DFT results

formula, space group, system, theory, result
tetragonal Cu₂AlBSe₄, I4̄, -3% uniaxial strain along [001], hybrid DFT (HSE06), cell length a 5.530 Å; lattice parameter c 10.08 Å; mass per unit volume 5.179 g cm⁻³; average nearest-neighbor distance ⟨dNN⟩ 2.203 Å; minimum first-shell distance around Al 2.391 Å; maximum first-shell Al–neighbour separation r_max 2.391 Å
monoclinic ordered Nb₂CSe₀.₅S₀.₅Te, Cm, +1.5% biaxial strain in the (100) plane, r²SCAN+D3(BJ), cell length a 19.30 Å; b 3.400 Å; lattice parameter c 5.880 Å; mass per unit volume 6.886 g cm⁻³; average nearest-neighbor distance ⟨dNN⟩ 2.429 Å; minimum first-shell distance around Se 2.619 Å
triclinic ordered Cu₂ZnSnSe₃.₅S₀.₅, P1, at 3 GPa, DFT (r2SCAN), cell length a 6.513 Å; b 6.816 Å; lattice parameter c 7.838 Å; mass per unit volume 5.761 g cm⁻³; average nearest-neighbor distance ⟨dNN⟩ 2.360 Å; minimum first-shell distance around Zn 2.335 Å
trigonal BaLaPd₂P₂, P3̄m1, at 6 GPa, DFT (r2SCAN), cell length a 4.178 Å; lattice parameter c 8.500 Å; mass per unit volume 7.119 g cm⁻³; average nearest-neighbor distance ⟨dNN⟩ 2.672 Å; minimum first-shell distance around Ba 3.284 Å; maximum first-shell Ba–neighbour separation r_max 3.342 Å
rhombohedral ordered Cd₀.₂Zn₀.₈S₀.₂Se₀.₈, R3m, -, DFT (r2SCAN), cell length a 4.020 Å; lattice parameter c 49.73 Å; mass per unit volume 5.166 g cm⁻³; average nearest-neighbor distance ⟨dNN⟩ 2.436 Å
orthorhombic ordered In₀.₂Al₀.₈P, Imm2, -, DFT (r2SCAN), cell length a 3.928 Å; b 19.66 Å; lattice parameter c 5.559 Å; mass per unit volume 2.920 g cm⁻³; average nearest-neighbor distance ⟨dNN⟩ 2.383 Å; minimum first-shell distance around Al 2.362 Å
Sr4PBiO, I4mm, -, DFT (r2SCAN), cell length a 4.885 Å; lattice parameter c 17.26 Å; mass per unit volume 4.890 g cm⁻³; average nearest-neighbor distance ⟨dNN⟩ 2.757 Å
PdAuIn2, P-3m1, -3% biaxial strain in the (0001) plane, DFT (r2SCAN), cell length a 4.103 Å; lattice parameter c 5.703 Å; mass per unit volume 10.64 g cm⁻³; average nearest-neighbor distance ⟨dNN⟩ 2.745 Å; minimum first-shell distance around In 2.724 Å; maximum first-shell In–neighbour separation r_max 2.807 Å